Computed values

Calculations on an iron substitutional on titanium in anatase TiO$_{2}$ (space group No. 141) (charge state +1, S = 3/2, approximately D$_{2d}$ symmetry) with DD-PBE0 on HSE06 geometries (remark: a lower, rearranged state exists) yield a net spin on all the Fe atoms of 2.65 electrons, a net spin on all the O atoms of 0.31 electrons and a net spin on all the Ti atoms of 0.04 electrons.
With r2SCAN on HSE06 geometries, we obtain for the iron–zinc complex (Fe$_\text{i}$–Zn$_\text{Si}$) in Si-I (S = 3/2 center, net charge -1, symmetry ~C3v) a net spin on all the Fe atoms of 2.64 electrons, a net spin on all the Si atoms of 0.30 electrons and a net spin on all the Zn atoms of 0.06 electrons.
With HSE, we obtain for the vacancy–iron complex (V$_\text{N}$–Fe$_\text{Ga}$) in alpha-GaN (net charge 0, S = 2 spin state, roughly Cs-symmetric) a net spin on all the Fe atoms of 3.68 electrons, a net spin on all the Ga atoms of 0.06 electrons and a net spin on all the N atoms of 0.26 electrons.
Calculations on Fe on Ga's site next to interstitial H in beta-Ga2O3 (space group C2/m) (charge +1, spin 5/2, on the Ga site with 6 O at a mean 2.00 Å, about Cs symmetry) with r2SCAN on HSE06 geometries yield a net spin on all the Fe atoms of 4.18 electrons, a net spin on all the Ga atoms of 0.04 electrons, a net spin on all the H atoms of 0.00 electrons and a net spin on all the O atoms of 0.78 electrons.